Simulation summary

Calculations on MnPt (Pmma) with WC yield a N(E) within ~0.4 eV of EF of 0.646 states/eV per atom and a largest single-site spin moment (m_max) of 3.274 μ_B. Experimentally, MnPt (P4/mmm) has an ordered moment of 4.3 μB (for Mn, neutron diffraction). Calculations on TiGaAl2 (I4/mmm) with DFT-HSE06 yield a B0 of 115 GPa. With DFT (LDA), we obtain for Ag2In2STe3 (C2) (at 1.5 gigapascals) an atomic volume of 29 Å³ per atom. With PET-OMAD-S (machine-learned potential), we obtain for ordered Ga0.5Al0.5As (P2/m) an atomic volume of 23 Å³ per atom. With PET-MAD-S 1.6 (machine-learned potential), we obtain for Ba2GaTaO6 (Fm-3m) an arithmetic mean of the Voigt and Reuss shear moduli of 97.41 GPa, a Hill-averaged Young's modulus of 244.1 GPa, a C11 of 260.7 GPa, a C12 of 116.5 GPa, a C44 of 119.1 GPa and a VRH Poisson's ratio of 0.253. With PET-OMAD-S (machine-learned potential), we obtain for SrCaMgAsP (Cmc21) an arithmetic mean of the Voigt and Reuss shear moduli of 31.32 GPa, a Hill-averaged Young's modulus of 76.02 GPa, a VRH Poisson's ratio of 0.214, a polycrystalline longitudinal sound velocity of 4.996 km/s, a vt (polycrystal) of 3.015 km/s and a Debye temperature from elastic constants of 340.0 K. Calculations on MgZn2AsClI2 (Pm) with BEEF-vdW yield an E_form of -0.9 eV/atom. With DFT-HSE06, we obtain for beta-InCl a theoretical min. direct gap of 2.151 eV.